First-principles data

r2SCAN+rVV10 predicts that trigonal VMg3S4 [P-3m1, trigonal] has a bulk modulus K of 86 GPa.
r2SCAN+rVV10 predicts that rhombohedral V2Rh3AgO10 [R-3m, rhombohedral] has an E_f of -1.45 eV atom⁻¹.